Calculated properties

[r2SCAN+rVV10] pristine Cu(111), surface Cu atom (bonded to H and 9 Cu, and to Si of the adsorbate; 0.1 Å above the adsorbate-free surface's top heavy atom; one of 2 alike) beside intact adsorbed SiH2(NHtBu)2, coverage 0.67 per nm²: d_Cu-H = 1.63 Å, shortest Cu–Cu bond length = 2.51 Å, d_max(Cu–Cu) = 2.62 Å, r(Cu_surf–Si_ads) = 2.35 Å
[DFT (r2SCAN)] zircon-type HfSiO4, V_O-Al_Si pair, in its lowest form at each charge (remark: the supercell may bias an open shell's anisotropy; not checked against measurements): lowest principal value of the force dipole tensor at defect charge q = 0 (positive when it dilates the crystal) = -0.3 eV, middle principal value of the elastic dipole tensor P_ij at q = 0 (positive = expands the crystal) = 0.8 eV, largest eigenvalue of the defect force-dipole tensor at charge 0 (positive when the defect expands the lattice) = 7.0 eV
[LAK on r2SCAN geometries] amorphous In-Zn oxide (In:Zn = 2:1), O atom (bonded to 3 In and 1 Zn; 2.68 Å from the defect) at interstitial H (charge -1; as a hydroxyl; nearest metals In at 2.4 Å, In at 2.5 Å, In at 2.6 Å, Zn at 2.6 Å and In at 2.9 Å) (remark: such values missed their lab check; a learned potential made the glass; the structure isn't a minimum in HSE06; it may ionize in a larger cell; metals trap two of the electrons, and in HSE06 such forms are almost never as stable as charge +1; includes a lasting rearrangement of the glass; the sign means little, as η is near 1): ¹⁷O quadrupolar coupling constant C_Q = -2.62 MHz
[PBEsol on r2SCAN+rVV10 geometries] polar o-phase (Pca21) ZrO2 (001) film with 6 layers of metal ions and vacuum on both sides, polar axis c, 1×2 cell, with 2 × (OH⁻ added on the positive face and H⁺ added on the negative face), doped with 1 Ce for Zr per 53 Å² cell, dopants in the outermost cation layer at the polarization's positive face (remark: not checked against measurements): doping energy per Ce atom, fluorite CeO2 source and m-ZrO2 sink = -0.137 eV per Ce
[LAK] Al_N substitution in the TiN(001)/amorphous ZrO2/TiN(001) sandwich containing 5.2 extra O per nm², 1.8 Å from the electrode's outer plane at interface 1, at a site bonded to 5 Ti, 8.6×10¹³ per cm² (remark: one site in one model; the defect moves or rebonds away from this site; includes another atom's leaving its site): Bader charge on Al = 2.59 e
[HSE06 ΔSCF on r2SCAN+rVV10 geometries] α-cristobalite SiO2(101) surface with 4.9 single silanol groups per nm², O atom (in GeH3O3; bonded to H and O; accepting an H bond from O, donating an H bond to O) of the adsorbed product of the step O-GeH3* + O3 → O-GeH2(OOOH)* (earlier: Ge2H6 binds at O-H and loses GeH3 as GeH4; GeH3 = germyl), coverage 0.61 per nm² (remark: its lab check passed, but had no case like this; the product may have lower forms): binding energy E_b of the oxygen 1s level with respect to the vacuum level of the surface without adsorbates (calibrated to one measured line) = 539.57 eV, O 1s binding energy shift relative to the substrate peak = 1.62 eV
[LAK ΔSCF on r2SCAN geometries] amorphous mixed oxide of indium, gallium and zinc in the atomic proportions 5:1:6, O atom (neighbours Zn at 1.87 Å (which has 4 O), In at 2.04 Å (5 O), In at 2.16 Å (6 O); 2.88 Å from the defect) at an O vacancy holding one H (charge -1; as H on metal; the missing O was bonded to 3 In and 1 Ga; nearest metals In at 2.2 Å, In at 2.6 Å, Ga at 2.7 Å, In at 2.8 Å and In at 3.3 Å) (remark: not checked against measurements; a learned potential made the glass; it may ionize in a larger cell; metals trap two of the electrons, and in HSE06 such forms are almost never as stable as charge +1; without the cell's charged background, about 0.2 eV higher per unit of positive charge): O 1s core-level shift (CLS) from the mean O binding energy in the pristine film = -1.13 eV
[HSE06 on r2SCAN geometries] amorphous In-Ga-Zn oxide (In:Ga:Zn = 5:1:3), O atom (bonded to 3 In and 1 Zn; 2.91 Å from the defect) at interstitial H (charge +1; as a hydroxyl; nearest metals Zn at 2.4 Å, Zn at 2.5 Å, Zn at 2.5 Å, In at 2.6 Å and In at 2.7 Å) (remark: such values missed their lab check; a learned potential made the glass; the structure isn't a minimum in HSE06; includes a lasting rearrangement of the glass): ¹⁷O quadrupolar coupling constant C_Q = 4.40 MHz
[LAK on r2SCAN geometries] InSb (F-43m) with Se on 6.25% of the Sb sites (9.0×10²⁰ cm⁻³), periodic array of neutral dopants, at the undoped r2SCAN+rVV10 lattice, no spin-orbit coupling (remark: not checked against measurements): shift of the valence band maximum on doping, referenced to the host atomic cores = -0.127 eV, VBM spectral weight = 94 %, atom-projected weight of Se at the valence band edge E_V = 1.9 %, host-core-aligned shift of the conduction band minimum (CBM) with doping = -0.290 eV, spectral weight P_Km(k) of the conduction band edge state = 92 %, Se contribution to the conduction band minimum = 2.8 %
[r2SCAN on r2SCAN+rVV10 geometries] hydroxylated (010) surface of β-Ga2O3 with OH densities of 5.8 nm⁻² (terminal) and 5.8 nm⁻² (bridging), surface Ga atom (bonded to 4 O, and to 2 O of the adsorbate; 1.9 Å below the adsorbate-free surface's top heavy atom) beside the adsorbed product of the step OH* + AcOH → OAc* + H2O, coverage 0.73 per nm² (remark: the product may have lower forms): Bader atomic charge q(Ga) in the electronic ground state = 1.98 e, Bader charge of Ga with the core hole (hole charge included) = 2.38 e
[binary-encounter-Bethe (BEB) theory on G0W0 levels//ωB97X-D3(BJ)] gaseous CF2BrI, name: bromodifluoroiodomethane (remark: not checked against measurements): electron-impact ionisation rate coefficient for Maxwellian electrons at kT = 2 eV = 3.5e-16 m³/s, electron-impact ionisation rate coefficient for Maxwellian electrons at kT = 3 eV = 2.9e-15 m³/s, electron-impact ionisation rate coefficient for Maxwellian electrons at kT = 5 eV = 1.8e-14 m³/s, electron-impact ionisation rate coefficient for Maxwellian electrons at kT = 10 eV = 9.2e-14 m³/s
[DFT (r2SCAN)] oxygen vacancy with an added nitrogen atom near the interface of amorphous Al2O3 deposited on β-Ga2O3(-201), 0.7 Å into the amorphous Al2O3 from interface 2 (remark: one site in one model; shallow levels aren't counted; includes a wider rearrangement of the stack; a more oxidized form may be more stable): equilibrium charge state for E_F at E_V of β-Ga2O3 = 5 e, lowest-formation-energy charge state, E_F at CBM of β-Ga2O3 = -1 e
[DFT (r2SCAN)] Ni2Si in Pnma, dissolved Al, rich limits set by the pure elements or spontaneous vacancies, ignoring other compounds (remark: this method missed its lab check): Q (V_Ni mechanism, equilibrium, Ni-rich, from the most stable site) = 4.72 eV, Q (V_Ni mechanism, equilibrium, Si-rich, from the most stable site) = 1.56 eV
[DFT (r2SCAN)] bixbyite In2O3 in Ia-3, No. 206, Mo_In-Mg_In pair, in its lowest form at each charge (remark: not checked against measurements): ΔV_rel (q = +1, E_F = E_V) = -7.9 Å3, relaxation volume for q = +1, E_F at the CBM = -2.5 Å3
[r2SCAN on r2SCAN+rVV10 geometries] cubic (zinc-blende) ZnS(110) with a 1:1 H2S:top-layer Zn ratio, one third of the H2S split to SH + H, O atom (in HO2; bonded to O, and to S of the surface) of reacted O3 (split into HO2 (with H from the slab, on S) and HOS (with SH from the slab, on Zn)), coverage 0.82 per nm² (remark: the surface is metastable, as it has a lower form; other products may be lower): Bader atomic charge q(O) in the electronic ground state = -0.68 e
[PBEsol with a finer k-mesh on r2SCAN+rVV10 geometries] W(110)/wz-Al0.67Sc0.33N(0001)/W(110) heterostructure under short-circuit conditions, 8 cation planes thick, ordered alloy with zigzag chains of the rarer cation, bcc W strained to fit the film, abrupt single-domain model, with 2/3 N added for each outermost cation at its top interface, polarized toward the top interface (remark: the same calculation in HSE06 missed its lab check): conduction-band offset from the electrode Fermi level (P away from the interface) = 0.71 eV, n-type SBH (polarization into the interface) = 1.71 eV, hole injection barrier at the electrode from which the polarization points away = 2.16 eV, Schottky barrier for holes Φ_Bp (P toward the contact) = 1.16 eV
[hybrid DFT (HSE06)] zinc-blende CdS in F-43m, Ca on Cd's site, with the pure elements as reservoirs (remark: not checked against measurements): formation energy with the Fermi level at midgap = -2.39 eV, favoured charge state with the Fermi energy at the middle of the band gap = 0.00 e, formation energy at the VBM for charge state 0 = -2.39 eV
[harmonic transition-state theory on rev-vdW-DF2] the reaction Ir(MeCp)(chd)* + O* → Ir(MeCp)* + cyclo[CH(O)CHCH2CH2CHCH]* on Ir(111) precovered with 5.0 O per nm², 1.61 nm² cell, chd: 1,3-cyclohexadiene (remark: this method missed its lab check on clean surfaces' barriers; the path may rise further; only an estimate, as no saddle converged; may be too fast, as any rise to the separated fragments isn't counted): common logarithm of the rate constant of the forward reaction in s⁻¹ per site, at 200 °C and unit coverages = 3.1, common logarithm of the rate constant of the forward reaction in s⁻¹ per site, at 300 °C and unit coverages = 4.8, common logarithm of the rate constant of the forward reaction in s⁻¹ per site, at 400 °C and unit coverages = 6.1
[PBEsol on HSE06 geometries] HfO2 in Pca21, F on O's site next to Ti on Hf's site, charge +2, spin 1/2, on the O site with 3 Hf at a mean 2.10 Å, about C1 symmetry, nucleus: O with 3 Hf at 2.01 to 2.20 Å, 4.98 Å from the atom with the most spin (remark: the electron may be partly the host's own): ¹⁷O A_iso = -2.51 MHz, electron–nuclear dipolar coupling constant T for ¹⁷O (A∥ = A_iso + 2T) = -4.77 MHz, ¹⁷O NQCC = 1.53 MHz, atomic spin population (Voronoi partitioning) = 0.030 electrons
[LC-ωPBE-D3(BJ)/SMD//B3LYP-D4 with no outer waters and a literature proton hydration energy] aqueous reaction [Sr(H3SiO4)(H2O)6]+ + H2O ⇄ [Sr(H3SiO4)(OH)(H2O)6] + H+, ligand, in any protonation state: silicate (remark: the same calculation in ωB97M-V/SMD missed its lab check; the method's mean absolute error on like measurements is 4.1 log units): pK_a at 25 °C = 17.9
[DD-PBE0 on r2SCAN geometries] additional molybdenum atom in the amorphous TeO2 matrix, charge +3, mean over cells (remark: not checked against measurements; a learned potential made the glass; a lower path may be missing; a saddle is unconfirmed): diffusion barrier for 10 Å of travel starting at the global-minimum site = 4.25 eV
[r2SCAN+rVV10] wurtzite-phase ZnO (0001) layer between two grounded V-terminated VN (111) contacts, 8 cation planes thick, rock-salt VN strained to fit the film, single domain (remark: not checked against measurements; an electrode reconstructed; an interface reacted; carriers spilled into the film in r2SCAN+rVV10, so barriers and fields reflect a pinned band edge, not the interface): out-of-plane polarization at the film center normalized to the bulk value = 104 %
[ωB97M(2) with measured sublimation enthalpies and rev-vdW-DF2's formation energy of the solid] reaction Ti(N(CH3)2)2Cl2(g) + 4 SiH3N(CH3)2(g) → TiSi2(s) + 6 CH3NCH2(g) + 2 SiH3Cl(g) + 6 H2(g) (remark: the same calculation in ωB97M-V missed its lab check): change in enthalpy on reaction, ΔH, at 298 K = 7.60 eV
[DFT (r2SCAN)] amorphous indium zinc oxide with an atomic In:Zn ratio of 1:2, Zn atom (bonded to 4 O at 1.92 to 2.04 Å) (the lower in coupling of 2 such), defect-free, quenched sample 7 (remark: such values missed their lab check; a learned potential made the glass): ⁶⁷Zn quadrupolar coupling constant C_Q = 9.4 MHz, quadrupolar asymmetry parameter η_Q = 0.75